DFT results

DFT-PBEsol predicts that the point defect Sn_As in tetragonal ordered AlSb0.5As0.5 (space group P-4m2) (substituted fraction x = 1/8) has a unit-cell parameter a of 4.207 Å, a c-axis length of 5.947 Å, an average nearest-neighbor distance at the 4-coordinate dopant site of 2.640 Å and an atomic volume change ΔΩ/Ω0 of 1.539 %.